{"compound": "the gas-phase abstraction TaI5 + H → TaI4 + HI", "method": "transition-state theory with Eckart tunneling on ωB97M-V//ωB97X-D3(BJ)", "remark": "not checked against measurements; strong spin-orbit coupling is left out", "log₁₀ of the second-order rate constant (cm³ molecule⁻¹ s⁻¹) in the infinite-pressure limit at 100 °C": -10.7, "log₁₀ of the second-order rate constant (cm³ molecule⁻¹ s⁻¹) in the infinite-pressure limit at 200 °C": -10.4, "log₁₀ of the second-order rate constant (cm³ molecule⁻¹ s⁻¹) in the infinite-pressure limit at 300 °C": -10.3, "log₁₀ of the second-order rate constant (cm³ molecule⁻¹ s⁻¹) in the infinite-pressure limit at 400 °C": -10.1}
{"compound": "clean Mo(110) surface", "system": "reaction [C4H10N]* + MoO2Cl2 → Cl* + [C4H10N]MoO2Cl* at a full inhibitor layer of butylamine (bound by BuNH2 → C4H10N* + ½ H2; 5.9 per nm²), less one molecule per cell,, simulation cell cross-section 1.54 nm²", "method": "r2SCAN+rVV10", "remark": "not checked against measurements; the top may be a constrained point on the way into the layer", "apparent activation energy relative to the separated reactants [eV]": -0.42}
{"compound": "breakdown of Ru(PF₂)₂(PF₃) already adsorbed on ruthenium (0001) into Ru(PF₂)(PF₃)* and PF₂*", "method": "harmonic transition-state theory on rev-vdW-DF2", "remark": "this method missed its lab check on barriers; a ligand is bound by another atom than usual", "decadic logarithm of the forward rate coefficient in s⁻¹ at 200 °C": 4.3, "decadic logarithm of the forward rate coefficient in s⁻¹ at 300 °C": 5.8, "decadic logarithm of the forward rate coefficient in s⁻¹ at 400 °C": 6.9}
{"compound": "low-density amorphous InGaZnO₄ (5.24 g/cm³)", "system": "O atom (of a hydroxyl; neighbours Ga at 1.88 Å (which has 4 O), In at 2.15 Å (5 O); H at 0.966 Å; 0.97 Å from the defect) at interstitial H (charge +1; as a hydroxyl; nearest metals Ga at 2.4 Å, In at 2.6 Å, Zn at 3.2 Å, Zn at 3.4 Å and Ga at 3.8 Å)", "method": "r2SCAN ΔSCF", "remark": "a learned potential made the glass; the structure isn't a minimum in HSE06; without the cell's charged background, about 0.2 eV higher per unit of positive charge", "O 1s binding energy relative to the average for oxygen in the defect-free film [eV]": 2.02}
{"compound": "amorphous Si3N4 with 4.3 NH2 and 4.3 NH per nm²", "system": "reaction NH2* + EtOH → OEt* + NH3 (EtOH = ethanol), 1.16 nm² cell", "method": "ωB97M-V//r2SCAN+rVV10", "remark": "r2SCAN+rVV10 missed its lab check on barriers; its edge-sharing tetrahedra may be unusually reactive; one patch of a glass that a learned potential made; the slab has a lower form", "E_TS − E_IS, with the adsorbed state as initial state (IS) [eV]": 1.62, "apparent activation energy relative to the separated reactants [eV]": 0.78}
{"compound": "clean Cu(111) surface", "system": "tetrakis(dimethylamido)zirconium adsorbed on a full inhibitor layer of butanethiol (bound by BuSH → C4H9S* + ½ H2; 6.1 per nm²), less one molecule per cell,, simulation cell cross-section 1.48 nm²", "method": "transition-state theory on r2SCAN+rVV10", "remark": "not checked against measurements; with estimated vibrations", "log10 of the rate constant for non-dissociative desorption in s⁻¹ at 150 °C": 12.1}
{"compound": "cubic TiN", "space_group": "Fm3̄m, No. 225", "system": "S trapped at a vacancy of N, S adjacent to 6 Ti", "method": "r2SCAN", "remark": "not checked against measurements; the small cell strains the interstitial, raising its energy", "binding energy of interstitial sulfur to the vacancy excluding ZPE (positive for attraction) [eV]": 7.04, "E_b of interstitial S to the vacancy (with ZPE, E_b > 0 for attraction) [eV]": 7.04}
{"compound": "gas-phase reaction TiCp(OMe)3 + H2O → TiCp(OH)(OMe)2 + MeOH", "method": "transition-state theory on PBE0-D3(BJ)", "remark": "not checked against measurements; the barrier from the reactants' complex may be much higher", "log10 of the rate per molecule in s⁻¹ at a co-reactant partial pressure of 100 Pa and 200 °C": -2.0, "log10 of the rate per molecule in s⁻¹ at a co-reactant partial pressure of 100 Pa and 300 °C": -1.3, "log10 of the rate per molecule in s⁻¹ at a co-reactant partial pressure of 100 Pa and 400 °C": -0.8}
{"compound": "butanal adsorbed on amorphous SiO2 with 4.1 F per nm²", "system": "coverage 0.69 per nm², intact", "method": "RPBE-D3//r2SCAN+rVV10", "remark": "not checked against measurements; one small patch, and a learned potential made the glass; the surface is metastable, as it has a lower form; at best metastable, as a reacted form is lower in r2SCAN+rVV10", "adsorption energy E_ads (negative = exothermic) [eV]": -0.51}
{"compound": "amorphous In-Ga oxide (In:Ga = 2:1)", "system": "hydroxyl's O at interstitial H (charge +1)", "method": "r2SCAN ΔSCF", "remark": "a learned potential made the glass; some sites include a lasting rearrangement of the glass", "1σ spread of the O 1s core-level binding-energy shift over 8 sites [eV]": 0.34}
{"compound": "freestanding HfO₂ membrane with (111) faces and 6 cation layers, derived from the polar oIII polymorph (Pca2_1)", "system": "polar axis [001], no adsorbates", "method": "r2SCAN+rVV10", "remark": "not checked against measurements", "average bond length in cation layer 1 from the positive polar surface [angstrom]": 2.104, "average bond length in cation layer 2 from the positive polar surface [angstrom]": 2.121, "average bond length in cation layer 3 from the positive polar surface [angstrom]": 2.124, "average bond length in cation layer 4 from the positive polar surface [angstrom]": 2.122, "average bond length in cation layer 5 from the positive polar surface [angstrom]": 2.124, "average bond length in cation layer 6 from the positive polar surface [angstrom]": 2.106}
{"compound": "gas-phase reaction Zr(MeCp)2Me(OMe) + H2O → Zr(MeCp)2Me(OH) + MeOH", "method": "PBE0-D3(BJ)", "size of the imaginary frequency along the reaction coordinate at the transition state [cm⁻¹]": 586, "d_TS(O-H), breaking bond [angstrom]": 1.224, "d_TS(Zr-O), breaking bond [angstrom]": 2.223, "O···H separation in the TS structure for the nascent bond [angstrom]": 1.157, "Zr···O separation in the TS structure for the nascent bond [angstrom]": 2.305}
{"compound": "otherwise H-covered (0001) surface of 4H-SiC", "system": "reaction SiH3* → SiH2* + H* (decomposition of an adsorbed fragment; the group's H moves to a surface Si atom that is two bonds from its site) at two neighbouring top atoms (Si-SiH3 and bare Si), periodic surface cell, 0.98 nm²", "method": "RPBE//r2SCAN+rVV10", "remark": "not checked against measurements", "reaction energy (negative = exothermic) [eV]": -0.03}
{"compound": "cubic TaC", "space_group": "Fm3̄m, No. 225", "system": "Alᵢ diffusion", "method": "PBEsol on r2SCAN geometries", "remark": "not checked against measurements", "migration barrier in all three dimensions [eV]": 2.47, "dissolution energy of Al at the rate-limiting saddle point (reference: bulk aluminum) [eV]": 10.72}
{"compound": "amorphous In-Ga oxide (In:Ga = 1:5)", "system": "Ga atom (bonded to 4 O; to 5 O without the defect; 2.26 Å from the defect) at an O vacancy (charge 0; the missing O was bonded to 3 Ga; nearest metals Ga at 1.5 Å, Ga at 1.6 Å, Ga at 2.3 Å, In at 3.1 Å and Ga at 3.4 Å)", "method": "r2SCAN", "remark": "such values missed their lab check; a learned potential made the glass", "⁷¹Ga quadrupolar coupling constant C_Q [MHz]": 22.0, "asymmetry η_Q of the quadrupole coupling tensor": 0.22}
{"compound": "H atom transfer from adsorbed SiH₂Cl₂ to the Si-terminated NbSi₂(101̄2) surface, leaving SiHCl₂*", "method": "optB88-vdW//rev-vdW-DF2", "remark": "the same calculation in rev-vdW-DF2 missed its lab check", "activation barrier relative to the adsorbed reactant [eV]": 0.04, "transition-state energy relative to the gas-phase reactant [eV]": -0.75}
{"compound": "isolated neutral Kr–Lu diatomic system", "system": "lowest potential curve found, separated-atom asymptote set to zero", "method": "scalar-relativistic ωB97M-V", "remark": "not checked against measurements", "interaction potential at an internuclear distance of 0.35 Å [eV]": 8754.3, "interaction potential at an internuclear distance of 0.4 Å [eV]": 5960.2, "interaction potential at an internuclear distance of 0.45 Å [eV]": 4198.8, "interaction potential at an internuclear distance of 0.5 Å [eV]": 3024.8, "interaction potential at an internuclear distance of 0.6 Å [eV]": 1592.8, "interaction potential at an internuclear distance of 0.7 Å [eV]": 889.0}
{"compound": "Si0.5Ge0.5(100)-(2×1), with one H on each dimer atom", "system": "C atom (in C2H5O; bonded to 3 H and C) of reacted MeCHO (turned into C2H5O (with H from the slab, on Si)), coverage 0.82 per nm²", "method": "r2SCAN ΔSCF on r2SCAN+rVV10 geometries", "remark": "not checked against measurements; one random arrangement of the alloy; other products may be lower", "core-level C 1s binding-energy shift (relative to C bonded to 3 H and C in gaseous MeCHO) [eV]": -1.83, "initial-state part of the C 1s shift (relative to C bonded to 3 H and C in gaseous MeCHO) [eV]": -0.39, "final-state (screening) part of the C 1s shift (relative to C bonded to 3 H and C in gaseous MeCHO) [eV]": -1.44}
{"compound": "Co(CH₂CHCH₂)(CO)₃ adsorbed on the CO-precovered (3.8 nm⁻²), Co/Si-terminated CoSi(100) surface", "system": "cell cross-section 1.56 nm^2", "method": "rev-vdW-DF2", "Bader net charge Q_ads [e]": -1.13, "adsorption-induced work function shift Δφ [eV]": -0.17, "largest harmonic frequency of the adsorbed species [cm⁻¹]": 3124}
{"compound": "amorphous In-Ga-Zn oxide (In:Ga:Zn = 1:1:2)", "system": "O atom (bonded to 1 In, 1 Ga and 2 Zn; 3.98 Å from the defect) at interstitial H (charge -1; as a hydroxyl; nearest metals Zn at 2.4 Å, Zn at 2.5 Å, Zn at 2.6 Å, In at 2.8 Å and Zn at 3.1 Å)", "method": "r2SCAN", "remark": "not checked against measurements; a learned potential made the glass; it may ionize in a larger cell; metals trap two of the electrons, and in HSE06 such forms are almost never as stable as charge +1; without the cell's charged background, about 0.2 eV higher per unit of positive charge; with the core hole its sign may differ", "O 1s binding energy shift in the initial-state approximation, relative to the O mean in the pristine film [eV]": 0.48, "initial-state contribution to the O 1s binding energy shift, referenced to the same atom with no defect present [eV]": -0.19}
{"compound": "am-Ga₂O₃", "system": "Ga atom (bonded to 5 O at 1.83 to 2.22 Å), no defects, quench #2", "method": "HSE06 on r2SCAN geometries", "remark": "such values missed their lab check; a learned potential made the glass", "⁷¹Ga quadrupolar coupling constant C_Q [MHz]": 15.9}
{"compound": "H atom transfer from adsorbed AlH(CH₃O) to the Al-terminated Al₃Ta(110) surface, leaving Al(CH₃O)*", "method": "r2SCAN+rVV10//rev-vdW-DF2", "remark": "this method puts whole depositions too far uphill", "surface reaction energy ΔE, each adsorbate in its own cell [eV]": 0.92}
{"compound": "2H-MoSe2", "space_group": "P63/mmc", "system": "Re on Mo's site", "method": "DD-RSH-CAM", "nearest-neighbour distance d_NN of Re (neighbour: Se), charge -1 [angstrom]": 2.44, "Re dopant offset from the lattice site at q = -1 [angstrom]": 0.28}
{"compound": "monoclinic ZrO₂(1̄11), hydroxylated (4.5 bridging OH per nm²)", "system": "reaction MoO2Br2 → MoO2Br* + Br*, simulation cell cross-section 1.33 nm²", "method": "ωB97M-V//r2SCAN+rVV10", "remark": "not checked against measurements", "reaction energy with the products still adsorbed, referenced to the separated reactants [eV]": -2.69}
{"compound": "Heusler LiAg₂In", "system": "grain-boundary-free, perfectly rough surfaces (p = 0), orientationally averaged", "method": "r2SCAN + a Boltzmann size-effect model", "remark": "not checked against measurements; its bulk resistivity comes from a calculation that missed its lab check", "line resistivity at 295 K (5 nm CD, aspect ratio 1) [μΩ cm]": 25.7, "line resistivity at 295 K (10 nm CD, aspect ratio 1) [μΩ cm]": 16.5, "line resistivity at 295 K (20 nm CD, aspect ratio 1) [μΩ cm]": 11.7, "line resistivity at 295 K (50 nm CD, aspect ratio 1) [μΩ cm]": 8.98}
{"compound": "isolated neutral Ru–Ir diatomic system", "system": "lowest potential curve found, separated-atom asymptote set to zero", "method": "scalar-relativistic LDA", "remark": "not checked against measurements", "interaction potential at an internuclear distance of 0.9 Å [eV]": 396.8, "interaction potential at an internuclear distance of 1 Å [eV]": 235.7}
{"compound": "gaseous TiOI2⁺", "system": "doublet, rearranged, cation of: diiodooxotitanium", "method": "ωB97X-D3(BJ)", "ZPVE [eV]": 0.133}
{"compound": "a-In–Ga–Zn–O with cation ratio In:Ga:Zn = 4:1:1", "system": "O atom (bonded to 3 In at 2.07 to 2.10 Å), no defects, quench #1", "method": "LAK on r2SCAN geometries", "remark": "such values missed their lab check; a learned potential made the glass", "C_Q(¹⁷O) [MHz]": 5.07}
{"compound": "tetragonal CaRh₂Ge₂", "space_group": "I4/mmm, No. 139", "method": "r2SCAN", "remark": "not checked against measurements", "contribution of closed hole sheets to the total Fermi surface area [%]": 53, "contribution of open sheets to the total Fermi surface area [%]": 47}
{"compound": "amorphous Al₂O₃ film on amorphous Si₃N₄", "system": "model's 3 O atoms bonded to one Al and one Si in the amorphous Al2O3 in a stack", "method": "PBEsol on HSE06 geometries", "remark": "atoms' shifts narrowly missed their lab check; one small model of the interface", "mean initial-state ΔBE(O 1s) relative to the a-Al₂O₃ interior average [eV]": -0.88, "min ΔE_B(O 1s, initial state) relative to the amorphous Al₂O₃ interior mean [eV]": -0.94, "O 1s ΔBE_max (initial state, vs. a-Al₂O₃ interior mean) [eV]": -0.83}
{"compound": "tetragonal Al₃Zr", "space_group": "I4/mmm, No. 139", "system": "Ni_Al, Wyckoff position 4c (Al), D0_23 phase", "method": "RPBE", "remark": "not checked against measurements", "formation energy relative to the most stable Ni site in the extreme Al-rich limit, where a native defect has zero formation energy [eV]": 0.76, "formation energy relative to the most stable Ni site in the extreme Zr-rich limit, where a native defect has zero formation energy [eV]": 0.00, "formation energy above that of the most favorable Ni site, for chemical potentials at the middle of their allowed range [eV]": 0.00}
{"compound": "Nb₂O₅ in non-crystalline form", "system": "one He atom, at the TS, bottleneck of one cell, ring = 6 Nb + 6 O, d(bottleneck center–nearest atom) = 2.08 Å in the unperturbed host, guest–host d_min = 2.35 Å for He···O", "method": "r2SCAN+rVV10", "remark": "a learned potential made the glass", "maximum guest harmonic frequency in the frozen-host approximation [cm⁻¹]": 400, "2nd highest harmonic frequency of the guest (host atoms fixed) [cm⁻¹]": 260}